Relaxed structures from a DFT study of interstitial H in amorphous In-Si oxide (In:Si = 5:1)

They can include metastable forms and reference structures, such as a clean host or a free molecule. Learned potentials proposed many of the starting structures, and made any amorphous part.

A periodic cell (HIn50O95Si10, charge +1), relaxed in r2SCAN:
156
Lattice="12.6906 0 0 0 12.6906 0 0 0 12.6906" pbc="T T T"
O 9.069 6.786 0.026
Si 6.454 10.365 0.046
O 6.082 2.208 0.117
O 7.487 11.628 0.071
In 3.334 11.98 0.23
In 7.697 3.805 0.332
O 11.756 10.551 0.351
In 10.714 8.288 0.501
O 9.875 3.568 0.555
O 11.816 6.524 0.733
O 9.118 9.488 0.674
O 3.363 1.332 0.775
Si 4.399 6.961 0.85
In 1.855 2.945 0.861
In 7.63 8.019 0.933
O 10.225 0.058 1.121
Si 2.514 9.35 1.25
O 0.537 4.443 1.253
O 3.842 8.454 1.268
In 1.22 6.4 1.392
O 5.917 6.811 1.439
In 12.356 12.444 1.369
O 6.469 9.713 1.533
O 3.362 5.955 1.619
In 11.153 4.7 1.74
O 1.25 8.541 1.905
O 2.627 10.831 1.893
O 0.587 1.559 1.96
O 8.187 1.457 2.181
O 7.111 4.275 2.24
Si 9.238 0.264 2.417
O 4.946 12.277 2.451
In 4.376 1.637 2.581
H 12.194 2.569 2.566
O 10.744 8.435 2.65
O 8.5 7.031 2.695
O 2.898 3.348 2.783
O 8.494 11.602 2.974
O 12.608 11.378 3.102
O 11.863 3.247 3.24
In 12.481 9.375 3.176
In 6.509 11.04 3.173
In 6.745 6.047 3.398
O 10.86 5.945 3.501
Si 9.905 7.295 3.486
In 3.3 5.328 3.643
O 10.263 0.44 3.697
In 7.399 2.754 3.678
O 1.379 6.221 3.709
O 4.855 9.902 3.815
In 3.401 11.464 3.773
In 1.363 2.326 3.865
O 2.917 0.9 4.107
O 5.576 1.948 4.191
O 9.206 3.566 4.227
O 5.186 4.959 4.283
O 3.723 7.62 4.454
O 6.393 7.89 4.612
In 10.681 2.173 4.656
Si 4.96 8.633 4.803
O 1.882 10.331 4.82
O 9.52 7.897 4.942
O 12.485 8.319 4.966
O 12.674 1.197 5.088
In 12.518 5.613 5.061
In 0.126 11.781 5.116
In 9.125 11.769 5.121
In 1.87 8.031 5.261
O 7.265 10.864 5.269
O 1.276 3.824 5.481
O 7.538 5.754 5.583
O 10.925 10.859 5.551
O 4.176 11.885 5.747
O 8.628 0.98 5.87
In 4.26 1.341 5.854
O 7.199 3.13 6.14
In 9.168 4.505 6.083
In 5.754 4.83 6.341
In 7.754 7.728 6.332
In 10.882 8.862 6.269
O 4.878 9.219 6.348
O 10.944 5.667 6.382
O 10.828 2.882 6.591
O 1.05 6.55 6.631
Si 7.458 1.654 6.802
O 4.012 5.946 6.808
In 5.892 11.181 6.816
O 6.139 0.703 6.895
In 0.547 2.211 6.866
In 2.708 10.785 6.867
O 4.424 3.198 6.96
O 0.831 11.643 7.06
O 2.502 1.378 7.189
O 2.425 8.763 7.212
In 2.219 4.967 7.339
O 9.249 8.557 7.549
O 6.399 7.417 7.949
In 4.272 7.73 7.905
O 9.945 12.242 8.046
O 0.41 3.981 8.111
O 11.857 9.422 8.123
In 10.218 1.645 8.151
O 9.034 4.77 8.166
O 8.107 1.912 8.308
O 12.277 1.132 8.397
In 11.099 5.022 8.435
In 0.881 7.958 8.437
O 3.991 11.567 8.371
In 11.925 11.588 8.361
Si 4.579 3.446 8.584
O 6.854 10.441 8.596
O 5.944 4.319 8.685
In 3.121 0.679 9.021
O 3.2 4.17 9.071
O 11.933 6.825 9.121
O 2.676 6.837 9.298
In 10.343 8.513 9.434
In 8.441 11.737 9.389
O 4.672 2.109 9.505
In 7.807 3.808 9.494
O 10.735 3.015 9.721
In 6.883 8.519 9.656
O 4.703 8.981 9.734
In 0.167 2.849 9.889
O 1.486 9.325 9.902
O 8.622 7.418 10.143
In 5.128 11.135 10.077
O 6.668 12.546 10.154
O 1.564 1.292 10.32
O 9.59 10.284 10.328
O 12.573 11.798 10.365
O 10.325 5.518 10.769
O 0.645 4.54 10.906
In 2.647 5.299 10.884
In 3.049 8.294 10.915
O 3.833 0.054 10.972
O 9.367 0.267 11.165
Si 0.536 0.354 11.187
O 8.174 2.655 11.228
O 7.659 5.173 11.249
Si 8.93 6.204 11.207
In 12.26 6.291 11.271
O 11.572 8.38 11.264
In 0.307 9.975 11.45
O 12.191 1.487 11.74
In 4.363 2.063 11.653
In 10.209 2.204 11.656
O 6.862 9.128 11.733
In 7.327 0.799 11.847
O 4.265 6.786 11.925
O 1.557 6.888 11.974
O 3.137 3.658 12.051
O 4.975 10.815 12.237
In 9.694 11.16 12.315
O 2.274 9.737 12.37
O 1.207 12.337 12.487

A periodic cell (HIn50O95Si10, charge +1), relaxed in HSE06:
156
Lattice="12.6906 0 0 0 12.6906 0 0 0 12.6906" pbc="T T T"
O 9.044 6.795 0.02
Si 6.447 10.373 0.042
O 6.112 2.228 0.076
O 7.483 11.627 0.066
In 3.301 11.977 0.196
In 7.707 3.818 0.309
O 11.753 10.551 0.336
O 9.871 3.58 0.515
In 10.688 8.246 0.469
O 11.821 6.508 0.699
O 9.122 9.47 0.669
O 3.403 1.302 0.796
Si 4.386 6.953 0.847
In 1.87 2.925 0.889
In 7.62 8.025 0.946
O 10.238 0.021 1.149
O 3.835 8.447 1.244
Si 2.517 9.353 1.241
O 0.557 4.438 1.254
In 1.202 6.401 1.396
O 5.904 6.81 1.429
In 12.354 12.409 1.367
O 6.468 9.719 1.526
O 3.346 5.956 1.618
In 11.165 4.681 1.703
O 0.611 1.513 1.932
O 1.258 8.545 1.903
O 2.665 10.831 1.881
O 8.186 1.431 2.173
O 7.116 4.275 2.226
Si 9.235 0.244 2.423
H 12.138 2.494 2.486
O 4.987 12.283 2.541
In 4.364 1.61 2.62
O 10.741 8.384 2.618
O 8.482 7.016 2.703
O 2.892 3.314 2.787
O 8.492 11.585 2.975
O 11.765 3.161 3.123
In 12.449 9.355 3.125
O 12.595 11.347 3.099
In 6.521 11.016 3.187
In 6.727 6.036 3.4
O 10.862 5.909 3.47
Si 9.907 7.252 3.474
In 7.403 2.741 3.64
In 3.26 5.287 3.623
O 10.229 0.437 3.716
O 1.374 6.222 3.708
In 1.332 2.247 3.826
O 4.87 9.884 3.82
In 3.431 11.456 3.787
O 2.927 0.888 4.125
O 5.568 2.009 4.2
O 9.182 3.526 4.252
O 5.141 5.006 4.296
O 3.711 7.633 4.506
In 10.694 2.168 4.645
O 6.386 7.873 4.639
Si 4.961 8.629 4.821
O 1.92 10.374 4.836
O 9.542 7.865 4.928
O 12.506 8.436 4.968
O 12.663 1.146 5.087
In 12.56 5.514 5.074
In 0.122 11.743 5.116
In 9.116 11.784 5.114
O 1.115 3.741 5.322
In 1.856 8.053 5.263
O 7.273 10.873 5.271
O 7.519 5.733 5.596
O 10.899 10.887 5.581
O 4.204 11.896 5.769
O 8.635 0.961 5.914
In 4.278 1.348 5.872
In 9.157 4.484 6.081
O 7.201 3.128 6.17
In 10.87 8.888 6.244
In 5.729 4.806 6.335
O 10.953 5.631 6.343
In 7.77 7.693 6.335
O 4.891 9.246 6.353
O 10.829 2.885 6.566
O 1.042 6.568 6.61
Si 7.469 1.657 6.823
In 0.592 2.252 6.819
In 5.917 11.195 6.813
O 6.151 0.705 6.911
O 4.053 5.968 6.92
In 2.72 10.808 6.865
O 4.445 3.193 7.003
O 0.826 11.608 7.056
O 2.518 1.375 7.179
O 2.427 8.782 7.221
O 9.269 8.534 7.526
In 2.236 5.232 7.671
In 4.315 7.799 7.893
O 6.428 7.484 7.96
In 10.242 1.667 8.124
O 0.47 4.02 8.085
O 11.83 9.448 8.122
O 9.972 12.277 8.124
O 9.065 4.765 8.159
O 12.31 1.181 8.35
O 8.132 1.916 8.319
In 11.939 11.626 8.35
In 11.12 5.045 8.387
In 0.833 8.043 8.414
O 3.958 11.575 8.402
Si 4.613 3.447 8.618
O 6.837 10.471 8.616
O 5.977 4.309 8.71
In 3.124 0.701 9.02
O 11.935 6.839 9.094
O 3.27 4.181 9.179
O 2.574 6.793 9.279
In 10.326 8.531 9.425
In 8.446 11.759 9.418
O 4.68 2.1 9.524
In 7.836 3.812 9.483
O 10.766 3.031 9.693
In 6.889 8.55 9.671
O 4.675 8.964 9.742
In 0.183 2.861 9.849
O 1.472 9.31 9.922
O 8.618 7.433 10.143
In 5.126 11.159 10.076
O 6.678 12.547 10.18
O 1.556 1.295 10.302
O 9.549 10.275 10.343
O 12.578 11.803 10.348
O 10.331 5.549 10.768
O 0.657 4.553 10.868
In 3.019 8.277 10.907
O 3.825 0.067 10.974
In 2.655 5.284 10.978
O 9.37 0.269 11.207
Si 0.524 0.367 11.168
O 8.194 2.661 11.207
O 7.676 5.173 11.238
Si 8.931 6.216 11.198
In 12.27 6.298 11.235
O 11.568 8.383 11.25
In 0.291 9.984 11.446
In 10.216 2.226 11.618
O 12.181 1.5 11.703
In 4.377 2.052 11.668
O 6.843 9.131 11.736
In 7.35 0.809 11.854
O 4.234 6.761 11.921
O 1.554 6.884 11.981
O 3.132 3.618 12.087
O 4.974 10.835 12.23
In 9.68 11.151 12.329
O 2.26 9.733 12.365
O 1.188 12.346 12.469

A periodic cell (HIn50O95Si10, charge +1), relaxed in r2SCAN:
156
Lattice="12.6906 0 0 0 12.6906 0 0 0 12.6906" pbc="T T T"
O 6.089 2.219 0.051
O 9.106 6.918 0.055
In 7.685 3.75 0.35
O 11.714 10.559 0.306
In 3.377 11.995 0.288
In 10.659 8.514 0.411
O 9.014 9.623 0.648
O 9.853 3.422 0.658
O 3.289 1.352 0.799
O 11.887 6.836 0.814
In 1.672 2.971 0.868
Si 4.369 6.926 0.85
In 7.582 8.062 0.914
O 10.19 0.116 1.052
O 0.272 4.452 1.322
O 3.842 8.424 1.262
Si 2.506 9.309 1.262
O 5.897 6.793 1.408
In 12.329 12.459 1.361
In 1.218 6.327 1.463
O 6.435 9.762 1.495
H 11.373 6.449 1.556
O 3.353 5.92 1.652
O 2.631 10.797 1.885
O 0.475 1.58 1.951
O 1.289 8.489 1.981
O 8.153 1.488 2.175
In 10.995 4.086 2.24
O 7.135 4.289 2.256
Si 9.231 0.32 2.379
O 4.893 12.294 2.407
In 4.277 1.664 2.608
O 10.629 8.536 2.602
O 8.371 7.143 2.686
O 2.789 3.344 2.762
O 8.489 11.65 2.93
In 12.434 9.358 3.101
In 6.491 11.079 3.137
O 12.611 11.364 3.075
O 10.778 6 3.176
In 6.689 6.064 3.371
Si 9.832 7.325 3.385
O 10.302 0.488 3.62
In 7.415 2.771 3.68
In 3.294 5.245 3.684
O 1.392 6.148 3.741
In 1.239 2.292 3.836
O 4.866 9.907 3.808
In 3.391 11.465 3.774
O 12.111 3.506 3.92
O 2.865 0.9 4.127
O 9.371 3.512 4.061
O 5.559 1.953 4.16
O 5.191 4.925 4.293
O 3.707 7.623 4.457
O 6.359 7.865 4.644
In 10.741 2.075 4.825
Si 4.938 8.638 4.803
O 1.918 10.349 4.84
O 9.53 7.821 4.902
O 12.508 8.397 4.921
In 9.153 11.735 5.041
In 12.642 5.28 5.064
In 0.159 11.686 5.117
O 12.679 1.107 5.203
In 1.83 7.962 5.239
O 7.278 10.869 5.212
O 7.568 5.713 5.525
O 10.925 10.819 5.523
O 1.581 3.712 5.616
O 4.213 11.888 5.742
In 4.309 1.335 5.845
O 8.745 0.952 5.856
O 7.31 3.096 6.008
In 9.219 4.501 5.999
O 10.999 5.657 6.248
In 10.897 8.796 6.218
In 5.801 4.82 6.348
In 7.772 7.687 6.303
O 4.856 9.234 6.348
O 1.052 6.465 6.618
O 10.708 2.944 6.695
O 6.236 0.684 6.825
Si 7.548 1.641 6.756
O 4.057 5.92 6.813
In 5.926 11.167 6.787
In 0.756 2.088 6.92
In 2.746 10.747 6.867
O 4.559 3.152 7.006
O 0.867 11.62 7.077
O 2.412 8.713 7.191
O 2.651 1.294 7.258
In 2.286 4.931 7.365
O 9.268 8.514 7.511
O 6.407 7.362 7.906
In 4.271 7.712 7.88
O 9.986 12.212 8.037
O 0.45 3.91 8.102
O 9.086 4.864 8.12
O 11.867 9.364 8.087
In 10.237 1.606 8.221
O 8.134 1.96 8.265
In 11.177 4.955 8.274
O 12.307 1.121 8.401
In 0.873 7.896 8.417
O 4.025 11.522 8.385
In 11.953 11.537 8.35
O 6.881 10.336 8.533
Si 4.683 3.437 8.626
O 6.038 4.332 8.693
In 3.247 0.656 9.1
O 3.284 4.144 9.094
O 11.917 6.742 9.106
O 2.643 6.781 9.296
In 8.454 11.627 9.304
In 10.355 8.456 9.395
In 7.928 3.886 9.495
O 4.77 2.128 9.59
In 6.892 8.438 9.627
O 4.705 8.896 9.717
O 10.719 2.994 9.76
In 0.15 2.803 9.893
O 1.49 9.273 9.881
O 6.668 12.471 9.996
O 8.642 7.375 10.147
In 5.144 11.039 10.066
O 1.605 1.264 10.324
O 9.626 10.246 10.307
O 12.612 11.772 10.345
O 0.625 4.481 10.929
In 2.615 5.266 10.883
O 10.327 5.48 10.919
In 3.028 8.247 10.914
O 3.918 0.071 11.033
O 9.332 0.28 11.059
Si 0.579 0.318 11.184
O 8.206 2.683 11.202
O 11.588 8.35 11.219
O 7.681 5.198 11.342
Si 8.953 6.224 11.287
In 12.238 6.243 11.277
In 0.316 9.957 11.425
In 7.248 0.839 11.633
O 12.21 1.438 11.73
In 4.293 2.114 11.723
In 10.216 2.158 11.694
O 6.854 9.149 11.684
O 4.217 6.739 11.926
O 1.506 6.798 12.018
O 3.04 3.675 12.13
O 4.907 10.727 12.201
In 9.617 11.249 12.256
O 2.219 9.64 12.382
O 1.225 12.287 12.489
Si 6.424 10.386 12.687
O 7.38 11.704 12.66

A periodic cell (HIn50O95Si10, charge +1), relaxed in HSE06:
156
Lattice="12.6906 0 0 0 12.6906 0 0 0 12.6906" pbc="T T T"
O 6.115 2.248 0.021
Si 6.415 10.416 0.001
O 9.072 6.938 0.052
In 3.327 12.004 0.244
In 7.698 3.775 0.331
O 11.714 10.545 0.296
In 10.642 8.505 0.398
O 9.013 9.621 0.642
O 9.857 3.408 0.653
O 3.343 1.338 0.822
O 11.884 6.849 0.821
Si 4.361 6.931 0.837
In 1.7 2.959 0.892
In 7.564 8.086 0.912
O 10.209 0.075 1.093
O 3.839 8.427 1.245
O 0.296 4.448 1.291
Si 2.514 9.322 1.253
In 1.211 6.334 1.437
O 5.886 6.799 1.398
In 12.333 12.441 1.371
O 6.429 9.782 1.493
O 3.34 5.928 1.633
H 11.373 6.482 1.576
O 0.522 1.548 1.945
O 2.672 10.808 1.872
O 1.3 8.502 1.973
O 8.165 1.457 2.2
In 11.029 4.101 2.191
O 7.156 4.292 2.247
Si 9.242 0.294 2.405
O 4.943 12.297 2.524
In 4.284 1.633 2.646
O 10.624 8.533 2.596
O 8.341 7.179 2.693
O 2.791 3.329 2.769
O 8.502 11.63 2.959
O 10.736 5.996 3.098
In 12.43 9.337 3.08
O 12.604 11.336 3.075
In 6.512 11.053 3.165
In 6.688 6.064 3.359
Si 9.817 7.322 3.368
O 10.3 0.479 3.649
In 3.285 5.242 3.644
In 7.427 2.765 3.663
O 1.388 6.133 3.729
In 1.252 2.263 3.834
O 4.887 9.886 3.836
In 3.423 11.449 3.795
O 12.121 3.493 3.872
O 9.363 3.497 4.077
O 2.885 0.895 4.152
O 5.553 2.018 4.174
O 5.172 4.968 4.275
O 3.69 7.631 4.486
O 6.349 7.836 4.682
In 10.762 2.087 4.797
Si 4.936 8.623 4.833
O 9.549 7.79 4.898
O 12.528 8.454 4.929
O 1.938 10.383 4.853
In 12.688 5.224 5.065
In 0.158 11.671 5.112
In 9.151 11.742 5.058
O 0.007 1.098 5.19
O 7.291 10.864 5.228
In 1.825 7.965 5.259
O 7.563 5.69 5.544
O 10.916 10.838 5.547
O 1.574 3.696 5.611
O 4.221 11.88 5.78
O 8.741 0.93 5.883
In 4.325 1.324 5.859
O 7.311 3.083 6.011
In 9.217 4.473 5.996
O 11.026 5.596 6.199
In 10.889 8.817 6.202
In 5.786 4.793 6.314
In 7.773 7.649 6.322
O 4.855 9.226 6.371
O 1.068 6.451 6.613
O 10.71 2.916 6.669
O 6.237 0.678 6.834
Si 7.548 1.635 6.763
O 4.077 5.91 6.842
In 5.937 11.152 6.781
In 0.763 2.063 6.914
In 2.736 10.756 6.885
O 4.564 3.151 7.012
O 0.851 11.61 7.07
O 2.404 8.72 7.2
O 2.66 1.305 7.261
In 2.3 4.921 7.354
O 9.28 8.486 7.492
O 6.409 7.399 7.93
In 4.274 7.708 7.892
O 0.457 3.892 8.078
O 9.127 4.842 8.112
O 11.851 9.365 8.084
O 9.987 12.222 8.091
In 10.239 1.611 8.201
In 11.212 4.962 8.222
O 8.141 1.964 8.265
In 11.949 11.54 8.344
O 12.302 1.119 8.38
In 0.87 7.895 8.418
O 3.966 11.529 8.431
O 6.868 10.365 8.545
Si 4.69 3.45 8.628
O 6.053 4.324 8.695
In 3.236 0.68 9.108
O 3.294 4.169 9.085
O 11.912 6.741 9.082
O 2.644 6.792 9.301
In 8.447 11.638 9.331
In 10.34 8.47 9.385
In 7.94 3.892 9.479
O 4.747 2.148 9.598
In 6.877 8.466 9.641
O 10.729 2.984 9.745
O 4.693 8.912 9.729
In 0.144 2.805 9.875
O 1.462 9.245 9.898
O 6.673 12.472 10.031
O 8.63 7.394 10.147
In 5.136 11.061 10.066
O 1.573 1.255 10.302
O 9.599 10.246 10.318
O 12.602 11.759 10.339
O 0.612 4.505 10.864
In 2.597 5.261 10.874
O 10.321 5.506 10.943
In 3.018 8.246 10.906
O 3.902 0.107 11.038
O 9.327 0.286 11.105
Si 0.549 0.318 11.168
O 8.216 2.698 11.185
O 11.567 8.347 11.208
O 7.688 5.203 11.332
Si 8.943 6.245 11.284
In 12.23 6.252 11.25
In 0.296 9.946 11.42
In 7.267 0.852 11.647
O 12.187 1.439 11.705
In 4.311 2.124 11.736
In 10.213 2.178 11.667
O 6.833 9.177 11.689
O 4.198 6.738 11.919
O 1.491 6.788 12.006
O 3.005 3.644 12.105
O 4.907 10.778 12.202
In 9.611 11.249 12.272
O 2.21 9.649 12.376
O 1.199 12.305 12.48
O 7.381 11.72 12.675

A periodic cell (HIn50O95Si10, charge -1), relaxed in r2SCAN:
156
Lattice="12.6906 0 0 0 12.6906 0 0 0 12.6906" pbc="T T T"
O 9.075 6.798 0.05
O 6.122 2.232 0.082
Si 6.426 10.376 0.079
O 7.464 11.627 0.085
In 3.263 11.972 0.15
O 11.724 10.512 0.318
In 7.784 3.771 0.386
In 10.726 8.3 0.541
O 3.384 1.302 0.721
In 1.755 2.876 0.71
O 9.969 3.49 0.654
O 9.112 9.488 0.694
O 11.839 6.537 0.765
Si 4.431 6.958 0.878
In 7.627 8.035 0.939
O 10.122 12.685 1.153
O 0.596 4.471 1.329
O 3.892 8.457 1.288
Si 2.56 9.347 1.263
In 12.291 12.471 1.252
In 1.246 6.421 1.418
O 5.945 6.805 1.466
O 3.392 5.96 1.64
O 6.459 9.736 1.569
O 0.621 1.478 1.886
In 11.263 4.614 1.874
O 1.306 8.549 1.946
O 2.677 10.843 1.866
O 8.126 1.408 2.224
O 7.138 4.259 2.268
Si 9.208 0.24 2.481
O 5 12.316 2.544
In 4.309 1.642 2.588
O 2.878 3.317 2.691
O 8.478 7.099 2.716
O 10.76 8.491 2.679
O 12.545 11.408 3.032
O 8.51 11.58 3.096
In 12.537 9.407 3.188
In 6.528 11.038 3.244
In 6.77 6.043 3.413
O 10.822 5.992 3.486
Si 9.905 7.339 3.484
In 3.294 5.217 3.62
O 10.243 0.499 3.734
In 1.233 2.368 3.721
In 7.394 2.718 3.723
O 12.089 3.616 3.683
O 1.405 6.179 3.756
O 4.86 9.909 3.839
In 3.407 11.495 3.756
O 2.854 0.922 4.1
O 5.516 2.021 4.204
O 9.198 3.568 4.217
O 5.195 4.973 4.285
O 3.715 7.621 4.456
In 10.764 2.254 4.611
O 6.371 7.888 4.649
O 1.886 10.341 4.73
Si 4.934 8.633 4.82
O 9.511 7.935 4.942
In 12.513 5.33 4.996
O 12.517 8.373 4.974
In 0.178 11.801 5.041
O 12.677 1.198 5.058
In 1.837 7.865 5.263
In 9.149 11.802 5.258
O 7.288 10.841 5.36
O 1.491 3.739 5.542
O 7.563 5.765 5.615
O 10.976 10.9 5.645
O 4.177 11.902 5.734
O 8.503 1.01 5.815
In 4.216 1.364 5.835
In 9.18 4.479 6.116
O 7.188 3.167 6.194
In 5.757 4.846 6.341
In 7.75 7.763 6.331
In 10.905 8.828 6.254
O 10.973 5.634 6.361
O 4.84 9.235 6.365
O 10.733 2.878 6.597
O 1.025 6.424 6.663
Si 7.421 1.674 6.834
O 4.035 5.951 6.821
In 2.727 10.705 6.795
In 5.866 11.216 6.841
O 6.086 0.746 6.946
In 0.597 2.094 6.865
O 4.432 3.217 6.972
O 0.892 11.608 6.984
O 2.542 1.362 7.216
O 2.396 8.694 7.176
In 2.264 4.849 7.28
O 9.246 8.572 7.539
In 4.292 7.73 7.925
O 9.815 12.201 7.94
O 6.42 7.45 7.973
O 0.421 3.814 8.105
O 11.863 9.375 8.092
In 11.857 11.515 8.149
O 12.177 0.931 8.177
In 10.232 1.625 8.18
O 9.136 4.694 8.235
O 8.114 1.902 8.329
In 11.217 4.983 8.391
In 0.897 7.875 8.44
O 3.973 11.515 8.352
Si 4.593 3.431 8.599
O 6.825 10.455 8.607
O 5.97 4.28 8.745
In 3.079 0.618 9.026
O 3.226 4.183 9.071
O 11.859 6.855 9.087
O 2.801 6.89 9.323
In 10.333 8.495 9.414
In 8.407 11.744 9.379
O 4.638 2.081 9.496
In 7.844 3.796 9.544
In 6.939 8.551 9.683
O 10.916 2.874 9.825
O 4.745 9.001 9.764
O 1.49 9.245 9.908
In 0.335 3.001 10.077
O 8.631 7.359 10.148
In 5.126 11.138 10.069
O 1.347 1.141 10.193
O 12.484 11.606 10.191
O 6.631 12.573 10.157
O 9.421 10.189 10.322
O 0.762 4.934 10.492
O 10.366 5.483 10.846
O 3.807 0.059 10.93
In 2.771 5.383 10.895
In 3.098 8.32 10.934
Si 0.395 0.14 11.07
O 9.314 0.206 11.12
Si 8.967 6.18 11.244
O 8.274 2.637 11.274
O 7.701 5.138 11.302
In 12.27 6.367 11.308
O 11.536 8.386 11.265
In 0.322 9.933 11.443
In 4.392 2.076 11.644
In 10.279 2.121 11.718
In 7.34 0.791 11.85
O 6.829 9.121 11.779
O 11.928 0.878 11.925
O 4.324 6.79 11.949
H 0.538 2.817 11.952
O 3.185 3.691 12.009
O 1.611 6.938 12.04
O 4.959 10.839 12.244
In 9.668 11.133 12.29
O 1.214 12.121 12.294
O 2.304 9.697 12.381

A periodic cell (HIn50O95Si10, charge -1), relaxed in HSE06:
156
Lattice="12.6906 0 0 0 12.6906 0 0 0 12.6906" pbc="T T T"
O 6.146 2.249 0.034
O 9.038 6.815 0.039
Si 6.421 10.392 0.066
O 7.452 11.641 0.079
In 3.284 12.003 0.17
O 11.729 10.516 0.312
In 7.799 3.773 0.361
In 10.698 8.268 0.511
O 9.979 3.485 0.647
O 3.413 1.327 0.749
In 1.749 2.882 0.718
O 11.839 6.53 0.735
O 9.114 9.483 0.687
Si 4.418 6.973 0.869
In 7.612 8.055 0.94
O 10.141 12.682 1.161
O 3.881 8.466 1.282
Si 2.554 9.357 1.255
In 12.304 12.468 1.261
O 0.607 4.484 1.351
In 1.237 6.433 1.383
O 5.931 6.821 1.459
O 3.377 5.98 1.632
O 6.455 9.752 1.556
O 0.648 1.466 1.896
In 11.275 4.604 1.852
O 1.305 8.554 1.944
O 2.697 10.847 1.862
O 8.132 1.422 2.193
O 7.159 4.274 2.243
Si 9.205 0.255 2.462
In 4.286 1.643 2.63
O 4.993 12.326 2.584
O 2.862 3.318 2.716
O 8.459 7.105 2.716
O 10.751 8.459 2.651
O 12.536 11.395 3.036
In 12.501 9.4 3.144
O 8.489 11.605 3.067
In 6.517 11.038 3.234
In 6.756 6.049 3.396
O 10.809 5.969 3.443
Si 9.898 7.316 3.47
In 3.28 5.223 3.591
O 10.217 0.517 3.727
In 1.233 2.345 3.732
In 7.395 2.725 3.675
O 12.088 3.589 3.672
O 1.404 6.178 3.77
In 3.419 11.489 3.776
O 4.872 9.903 3.855
O 2.874 0.93 4.135
O 5.529 2.044 4.202
O 9.186 3.526 4.235
O 5.177 4.999 4.261
O 3.698 7.644 4.488
In 10.775 2.246 4.621
O 6.361 7.868 4.678
Si 4.933 8.634 4.842
O 1.904 10.401 4.756
O 9.529 7.906 4.934
In 12.531 5.287 4.97
O 12.529 8.45 4.967
In 0.161 11.776 5.048
O 12.687 1.18 5.066
In 9.129 11.809 5.195
In 1.818 7.871 5.27
O 7.277 10.868 5.326
O 1.471 3.731 5.56
O 7.555 5.734 5.62
O 10.932 10.912 5.609
O 4.191 11.897 5.765
O 8.533 0.974 5.873
In 4.241 1.349 5.858
In 9.166 4.438 6.118
O 7.197 3.147 6.207
In 10.889 8.872 6.232
In 5.745 4.814 6.305
O 10.981 5.576 6.298
In 7.754 7.711 6.344
O 4.848 9.236 6.382
O 10.726 2.85 6.598
O 1.024 6.429 6.666
O 4.046 5.93 6.829
In 2.716 10.726 6.814
In 5.886 11.201 6.83
Si 7.438 1.661 6.851
In 0.619 2.079 6.871
O 6.104 0.732 6.952
O 4.453 3.202 6.978
O 0.861 11.582 6.986
O 2.556 1.357 7.233
O 2.391 8.707 7.172
In 2.26 4.858 7.276
O 9.255 8.535 7.516
In 4.285 7.72 7.915
O 6.409 7.462 7.978
O 9.864 12.207 8.035
O 0.415 3.811 8.107
O 11.839 9.384 8.082
O 12.203 0.946 8.188
In 10.248 1.617 8.19
O 9.181 4.68 8.229
In 11.881 11.529 8.203
O 8.13 1.908 8.341
In 11.254 5.001 8.311
In 0.889 7.892 8.427
O 3.925 11.529 8.392
Si 4.609 3.445 8.601
O 6.828 10.453 8.6
O 5.993 4.27 8.751
In 3.085 0.646 9.056
O 3.241 4.207 9.052
O 11.861 6.852 9.061
O 2.799 6.896 9.318
In 10.323 8.493 9.4
In 8.418 11.718 9.4
O 4.626 2.108 9.516
In 7.873 3.795 9.533
In 6.904 8.552 9.683
O 4.729 9.013 9.766
O 10.914 2.829 9.854
O 1.461 9.217 9.919
In 0.305 2.992 10.076
O 8.609 7.377 10.143
In 5.116 11.15 10.066
O 1.355 1.16 10.22
O 12.544 11.61 10.216
O 6.646 12.544 10.154
O 9.452 10.188 10.334
O 0.752 4.911 10.506
In 2.753 5.38 10.881
O 10.356 5.515 10.851
In 3.083 8.319 10.924
O 3.826 0.098 10.958
Si 0.424 0.149 11.105
O 9.308 0.194 11.153
Si 8.953 6.196 11.232
O 8.294 2.638 11.264
O 7.71 5.133 11.288
In 12.261 6.363 11.279
O 11.528 8.376 11.255
In 0.309 9.919 11.448
In 4.393 2.109 11.663
In 10.279 2.094 11.731
In 7.339 0.796 11.823
O 6.824 9.138 11.771
O 11.935 0.862 11.943
O 4.307 6.802 11.945
H 0.529 2.81 11.971
O 3.171 3.704 12.013
O 1.601 6.926 12.018
O 4.953 10.851 12.239
In 9.67 11.131 12.306
O 1.242 12.146 12.331
O 2.283 9.685 12.376
